{"formula": "SiO2 on the polar faces of 4H-SiC (model 4)", "case": "C atom (bonded to 2 H at 1.09 to 1.10 Å and 2 C at 1.61 Å; bonded to the added H; 0.5 Å into the 4H-SiC from the interface at the Si face (0001) of 4H-SiC) at a regular C-C bond with added 2 H (charge 0; 0.6 Å into the 4H-SiC from the interface at the Si face (0001) of 4H-SiC) in a stack", "xc": "DFT-HSE06", "remark": "one small model of the interface; the named bond stays whole, and another breaks", "carbon partial atomic charge (IAO scheme, ground state) [e]": -0.29}
{"formula": "Ru(0001) with no preadsorbed species", "case": "gain peak (mostly the antisymmetric C-H stretch of CH3 bonded to N; the higher in wavenumber of 2 such) in the infrared difference spectrum (after less before, reacting groups only, field normal to the surface, 20 cm-1 line width) of the step Ti(NMe2)4 → Ti(NMe2)3* + NMe2*, in-plane cell area of 1.0 nm²", "xc": "r2SCAN+rVV10", "remark": "not checked against measurements; the product may have lower forms", "integrated absorption intensity A gained per cell, as for one IR line of equal height [km/mol]": 8.8}
{"formula": "gaseous Hf(OMe)4(py)⁻", "case": "doublet, anion of: tetramethoxo(pyridine)hafnium", "xc": "ωB97X-D3(BJ)", "shortest Hf–O bond length (central atom to ligand) [angstrom]": 2.000, "longest centre–ligand distance r_max(Hf–O) [angstrom]": 2.019, "Hf–N distance [angstrom]": 2.239, "smallest angle between Hf–N and Hf–O bonds at the same Hf atom [degrees]": 88, "largest angle subtended at Hf by N and O [degrees]": 177, "narrowest O–Hf–O angle [degrees]": 89}
{"formula": "clean (10-10)-oriented GaN surface", "case": "F atom (bonded to Ga of the surface; F-surface Ga 1.74 Å) of reacted NF3 (split into N2 (with N from the slab, on Ga) and 3 × F (on Ga)), surface concentration Γ = 1.01 nm⁻²", "xc": "r2SCAN+rVV10", "remark": "other products may be lower", "height relative to the topmost heavy atom of the surface before adsorption [angstrom]": 1.8}
{"formula": "zinc-blende carborundum", "case": "Si-site Cu (Cu(Si)), defect conc. 1E20/cm3, q = -1, 2 unpaired e⁻, excl. free-carrier scattering", "xc": "HSE06 (partly with r2SCAN force constants) + T-matrix and Boltzmann transport", "remark": "the same calculation in r2SCAN missed its lab check on dopants that give free carriers; the defect's scattering is probably a little low; leaves out scattering by the defect's spin or reorientation; may not be converged in the phonon mesh; rough, as its electronic state depends on the k-points", "phonon thermal conductivity at 300 K with defect-induced force-constant changes but no mass difference [W/(m K)]": 155}
{"formula": "amorphous indium-zinc oxide (1:2 In:Zn)", "case": "O atom (neighbours In at 2.19 Å (which has 6 O), In at 2.19 Å (6 O), In at 2.26 Å (6 O), In at 2.39 Å (6 O); 2.49 Å from the defect) at interstitial H (charge -1; as H on metal; nearest metals Zn at 1.6 Å, In at 1.9 Å, Zn at 2.1 Å, Zn at 2.6 Å and Zn at 3.2 Å)", "xc": "DFT-r2SCAN", "remark": "such values missed their lab check; a learned potential made the glass; usually not the lowest form at this charge", "¹⁷O quadrupolar coupling constant C_Q [MHz]": 2.72, "EFG asymmetry parameter η": 0.48}
{"formula": "baddeleyite-type hafnium(IV) oxide", "case": "complex formed by Hf-site Mg and Hf-site Sn (Mg(Hf)–Sn(Hf)), charge -1, spin 1/2, about C1 symmetry, nucleus: O with 1 Sn at 2.04 Å and 2 Hf at 2.07 to 2.18 Å, 2.72 Å from the atom with the most spin", "xc": "DFT-HSE06", "remark": "this charge is never the stable one", "isotropic hyperfine interaction with the oxygen-17 nucleus [MHz]": -7.77, "electron–nuclear dipolar coupling constant T for ¹⁷O (A∥ = A_iso + 2T) [MHz]": -7.06, "¹⁷O quadrupole coupling constant [MHz]": -4.05, "EFG asymmetry parameter η": 0.56, "site spin magnetisation (Voronoi-cell integration) [electrons]": 0.037, "N_s↑ − N_s↓ in the atom's PAW sphere [electrons]": 0.001}
{"formula": "hexacoordinate site on the (100) face of ScF3", "case": "reaction Sc(py)* + pyridine(g) → Sc(py)2* (py = pyridine) at a top Sc atom (originally bonded to 6 F), surface area of 1.62 nm² per cell", "xc": "rev-vdW-DF2//r2SCAN+rVV10", "remark": "not checked against measurements; a state may be metastable", "ΔE_uptake of the ligand [eV]": -1.04}
{"formula": "bare Au(111)", "case": "ordered monolayer of the carboxylic acid C7HF5O2 (R-COOH → RCOO* + ½ H2, R = pentafluorophenyl), 3.92 molecules per nm², 2 per cell", "xc": "rev-vdW-DF2", "remark": "this kind of calculation missed its lab check; without the herringbone reconstruction", "film thickness from the topmost atom of the uncoated substrate to the topmost atom of the monolayer, ignoring hydrogen [angstrom]": 8.2}
{"formula": "a-In–Ga–Zn–O with cation ratio In:Ga:Zn = 3:2:1", "case": "In atom (bonded to 6 O; 2.76 Å from the defect) at interstitial H (charge -1; as a hydroxyl; nearest metals Ga at 2.4 Å, In at 2.8 Å, Zn at 2.9 Å, Zn at 3.0 Å and Ga at 3.6 Å)", "xc": "HSE06 on r2SCAN geometries", "remark": "such values missed their lab check, which had only other elements; a learned potential made the glass; it may ionize in a larger cell; metals trap two of the electrons, and in HSE06 such forms are almost never as stable as charge +1; includes a lasting rearrangement of the glass", "¹¹⁵In NMR quadrupolar coupling parameter C_Q [MHz]": -243}
{"formula": "reaction Si3H8* → SiH3SiH2* + SiH3* on Si-terminated PtSi(011) (axes b < a < c) precovered with 3.8 CH2CHCH2 per nm²", "case": "in-plane cell area 1.58 nm²", "xc": "RPBE//rev-vdW-DF2", "remark": "not checked against measurements", "reaction energy at infinite separation of the adsorbed species [eV]": -0.52}
{"formula": "boron nitride", "sg": "F-43m", "case": "N-site C (C(N)), overall spin moment 0 μB when the defect charge is +1, 1 μB when it is 0", "xc": "r2SCAN + one-dimensional multiphonon theory with HSE06 coupling", "remark": "one charge would lose its carrier to a band; such values missed their lab check badly, and real capture can be far faster", "hole-capture cross section of the 0 charge state at 300 K, direct multiphonon process [cm²]": 8e-17}
{"formula": "cubic yttrium sesquioxide", "case": "complex formed by Y-site Zr and the O vacancy (Zr(Y)–V(O)), charge 0, spin 1/2, on the Y site with 6 O at a mean 2.28 Å, about C1 symmetry, nucleus: Zr with 5 O at 2.08 to 2.32 Å, part of the defect and with the most spin", "xc": "DD-PBE0 on HSE06 geometries", "remark": "the isotropic part is numerically unsure by about 3 MHz; the isotropic part lacks core polarization", "⁹¹Zr Fermi contact term A_iso [MHz]": -20.4}
{"formula": "ScBr3 + CH3CH2OH → Sc(CH3CH2O)Br2 + HBr (gas-phase protonolysis)", "xc": "ωB97X-D3(BJ)", "Sc-O distance (new bond, first product) [angstrom]": 1.81, "Mayer bond order of the new Sc-O bond in the first product": 1.07, "Hirshfeld charge of Sc in the first product [e]": 0.67, "r_H–Br (new bond in product 2) [angstrom]": 1.42, "Mayer bond order of the new H-Br bond in the second product": 0.99}
{"formula": "clean Ge(100)-p(2×2) buckled-dimer surface after addition of 0.8 HF per nm²", "case": "recoil ejection of F from the surface, outermost F atom with 1 F-Ge bond to the surface, recoil along the outward surface normal, 1.28 nm² cell, 0 K", "xc": "DFT-r2SCAN", "remark": "Bader's method divides the host's own bonds unreliably", "average Bader charge on the bonded Ge neighbours prior to recoil [e]": 0.63}
{"formula": "near-interfacial (V_O + N) defect in the a-Al2O3/bixbyite In2O3(001) heterostructure", "case": "7.3 Å inside the bixbyite In2O3 layer, measured from interface 1", "xc": "HISS", "remark": "one site in one model; the defect moves or rebonds away from this site; an unsure charge correction; the same calculation in HSE06 missed its lab check", "ε(+5/+4) − E_VBM of bixbyite In2O3 [eV]": 0.97, "ε(+4/+2) − E_VBM of bixbyite In2O3 [eV]": 1.96}
{"formula": "a-In–Ga–Zn–O with cation ratio In:Ga:Zn = 1:4:1", "case": "Zn atom (bonded to 4 O; 3.20 Å from the defect) at an O vacancy holding two H (charge 0; as two H on metals; the missing O was bonded to 3 Ga; nearest metals Ga at 2.1 Å, Ga at 2.3 Å, Ga at 2.9 Å, Zn at 3.0 Å and Ga at 3.2 Å)", "xc": "DFT-r2SCAN", "remark": "not checked against measurements; a learned potential made the glass; includes a lasting rearrangement of the glass; with the core hole its sign may differ", "initial-state Zn 1s core-level binding energy shift relative to the Zn average in the defect-free film [eV]": -0.08, "initial-state chemical shift of the Zn 1s XPS binding energy from the same atom's defect-free value [eV]": -0.01}
{"formula": "hydroxylated β-Ga2O3(010) (5.8 terminal OH/nm², 5.8 bridging OH/nm²)", "case": "surface Ga atom (bonded to 5 O, and to O of the adsorbate; 1.8 Å below the adsorbate-free surface's top heavy atom) beside the adsorbed product of the step O-GaEt2* + N2O → O-GaEt(OEt)* + N2 (earlier: GaEt3 binds at O-H and loses Et as C2H6), surface concentration Γ = 0.73 nm⁻²", "xc": "PBEsol ΔSCF on r2SCAN+rVV10 geometries", "remark": "its lab check passed, but had no case like this; its calibration, in a metal, may not carry over; the product may have lower forms", "Ga 2p3/2 core ionization energy (relative to the vacuum level of the surface with no adsorbate, calibrated using one experimental peak) [eV]": 1122.09}
{"formula": "amorphous SiO2 of ordinary density, built by bond switching", "case": "reaction Si-O + HCl → Si-Cl + H-O of one molecule with one Si-O bond, at one 1.63 Å bond picked for a low product, with the attacked Si bonded to 4 O, and the leaving O to 2 Si at an angle of 130° to the bond", "xc": "r2SCAN+rVV10", "remark": "not checked against measurements; the glass is a bond-switching model", "relative energy ΔE of the reactant complex (free gas + empty glass = 0) [eV]": -0.33}
{"formula": "silicon (001)-2x1 passivated with chlorine except at the sites involved", "case": "reaction GeH3SiH3(g) → GeH3* + SiH3* (dissociative adsorption) at the two atoms of one dimer (bare Si and bare Si), in-plane supercell area of 2.36 nm²", "xc": "HSE06-D3(BJ)//r2SCAN+rVV10 with a ωB97M-V cluster correction", "remark": "not checked against measurements", "E_ads before reaction (negative = bound) [eV]": -0.84, "reaction energy ΔE (separated reactants → product) [eV]": -2.75}
{"formula": "O vacancy near the interface of SiO2 on Si0.5Ge0.5(001) strained to Si", "case": "0.9 Å into the Si0.5Ge0.5 from interface 1, total charge 0, reaction: Si-Si + H2O → Si-OH + H-Si", "xc": "DFT-HSE06", "remark": "one path at one site in one model; the bonds that change differ from those named; not checked against measurements", "relative energy of the transition state (zero: separated neutral site and H2O gas molecule) [eV]": 0.40, "E_FS − E(site⁰) − E(H2O, gas) [eV]": -1.03}
{"formula": "the reaction Si3H8* → SiH3SiH2* + SiH3* on Si-terminated tetragonal MoSi2(112) precovered with 3.6 (Cp) per nm²", "case": "1.65 nm² cell", "xc": "RPBE//rev-vdW-DF2", "remark": "the barrier may be too high, as the path starts above the reactants' lowest state; the layer rearranges into a higher form than its reference, and a lower one may exist; the search may have missed a lower arrangement of the layer; the reactant is unbound in this method, so this means little", "forward activation barrier from the adsorbed reactant [eV]": 2.56}
{"formula": "(001)-oriented polar orthorhombic Hf0.5Zr0.5O2 (space group Pca2_1) between short-circuited (110)-oriented tungsten electrodes", "case": "8 cation planes thick, ordered alloy, bcc W strained to fit the film, abrupt single-domain model, polarization counted from cubic fluorite, with Ru in place of the metal of the electrode's first plane at its top interface, at the bottom electrode", "xc": "TASK on r2SCAN+rVV10 geometries", "remark": "the same calculation in r2SCAN+rVV10 missed its lab check; an electrode reconstructed; includes any change in the interface's bonding", "change in the interfacial barrier E_C − E_F on ferroelectric switching (P away from minus toward the electrode) [eV]": -0.44}
{"formula": "Mg on the Ti site at the (131) twin boundary in C54 TiSi2", "case": "boundary solute density of one atom per 0.73 nm², a, b and c assigned from shortest to longest axis", "xc": "DFT-r2SCAN", "remark": "not checked against measurements", "solute segregation energy to the energetically preferred site from a substitutional site in bulk TiSi2 (negative if bound) [eV]": -0.50}
{"formula": "a Si vacancy near the interface of SiO2 on Si0.75Ge0.25(110) strained to Si", "case": "8.5 Å into the Si0.75Ge0.25 from interface 2, at a site bonded to 1 Ge + 3 Si, Fermi level at the VBM of Si0.75Ge0.25, against Si", "xc": "DFT-HSE06", "remark": "one site in one model; not checked against measurements", "defect formation energy in charge state -1 [eV]": 4.14}
{"formula": "zinc-blende-type ZnO alloyed with Sn, with cation-site fractions of 4.17% Sn and 4.17% compensating vacancies", "case": "unstressed, disorder represented by a single Zn44Sn2O48 quasirandom cell", "xc": "HSE06 on r2SCAN+rVV10 geometries", "remark": "this method missed its lab check", "computed band gap (counting any defect levels) [eV]": 1.94}
{"formula": "amorphous gallium-zinc oxide (1:2 Ga:Zn)", "case": "O atom (bonded to 1 Ga and 3 Zn; to 1 Ga and 2 Zn without the defect; 2.97 Å from the defect) at an O vacancy (charge 0; the missing O was bonded to 1 Ga and 2 Zn; nearest metals Zn at 1.3 Å, Ga at 1.6 Å, Zn at 1.7 Å, Zn at 3.4 Å and Ga at 3.5 Å)", "xc": "DFT-r2SCAN", "remark": "not checked against measurements; a learned potential made the glass; with the core hole its sign may differ", "initial-state O 1s core-level binding energy shift relative to the O average in the defect-free film [eV]": -0.14, "initial-state chemical shift of the O 1s XPS binding energy from the same atom's defect-free value [eV]": -0.12}
{"formula": "5-atom Fe cluster on the bare MgO(100) surface", "case": "most favorable adsorption geometry found, cluster unreacted with the surface", "xc": "rev-vdW-DF2", "remark": "the same calculation in r2SCAN+rVV10 missed its lab check", "energy per atom to break the cluster up completely into isolated adatoms on the surface [eV]": 1.53, "E/atom above the bulk metal [eV]": 2.06, "binding energy per atom relative to free atoms (positive = bound) [eV]": 2.97, "energy required to break up into separate 3- and 2-atom clusters on the surface [eV]": 3.05}
{"formula": "aqueous cleavage of the Si-N bond of SiCl(OH)2-NHSiH3 (a cluster model of nitride with leftover Cl) by H3PO4 with H3O⁺", "case": "3 extra explicit H2O, [preassociated etchant] = 1 M, associative mechanism", "xc": "ωB97M-V/SMD//B3LYP-D4", "remark": "this method missed its lab check", "G(reactant complex) − G(separated reactants) at 25 °C [kJ/mol]": 27.9, "G(TS1) − G(separated reactants) for Si–O formation at 25 °C [kJ/mol]": 32.8, "free energy of the adduct intermediate relative to the isolated reactants at 25 °C [kJ/mol]": 5.6, "ΔG(isolated reactants → transition state 2) for cleavage of the Si–N bond at 25 °C [kJ/mol]": 28.2, "G_rel of the product complex (25 °C, reference: infinitely separated reactants) [kJ/mol]": -33.7}
{"formula": "bare β-Si3N4(0001)", "case": "surface N atom (bonded to 2 Si, and to Si of the adsorbate; 0.1 Å below the adsorbate-free surface's top heavy atom) beside reacted SiMe2(NMe2)2 (split into C6H17N2Si (on N and Si) and H (on N)), coverage 0.67 per nm²", "xc": "r2SCAN ΔSCF on r2SCAN+rVV10 geometries", "remark": "its lab check passed, but had no case like this; the surface is metastable, as it has a lower form; other products may be lower", "N 1s core ionization energy (relative to the vacuum level of the surface with no adsorbate, calibrated using one experimental peak) [eV]": 403.17, "binding energy offset of the nitrogen 1s photoemission peak from the substrate's own peak [eV]": 0.53, "N 1s BE shift from the substrate line (initial-state part only) [eV]": 0.72, "final-state (screening) contribution to the N 1s binding energy shift from the substrate line [eV]": -0.19}
{"formula": "bare (111)-oriented copper surface", "case": "surface Cu atom (bonded to 9 Cu, and to Mo of the adsorbate; level with the adsorbate-free surface's top heavy atom) beside the adsorbed product of the step MoCl4* → MoCl3* + Cl* (earlier: MoCl5 dissociates at its bond to Cl), surface concentration Γ = 1.14 nm⁻²", "xc": "r2SCAN ΔSCF on r2SCAN+rVV10 geometries", "remark": "its lab check passed, but had no case like this; the product may have lower forms", "E_B(Cu 2p3/2) (E_F = 0, calibrated to one experimental line) [eV]": 932.63, "binding energy offset of the copper 2p3/2 photoemission peak from the substrate's own peak [eV]": -0.17, "Cu 2p3/2 BE shift from the substrate line (initial-state part only) [eV]": -0.30, "final-state (screening) contribution to the Cu 2p3/2 binding energy shift from the substrate line [eV]": 0.13}
{"formula": "polar orthorhombic (Pca21) HfO2 with Ca on 6.25% of the cation sites and compensating vacancies on 3.12% of the O sites", "case": "(111) film, -2% biaxial strain, Hf30Ca2O62 SQS cell, homogeneous polarization switching with polar and spacer layers interchanged", "xc": "r2SCAN+rVV10", "cell volume per cation at the saddle point [Å³]": 32.97, "computed band gap (at the transition state) [eV]": 4.17}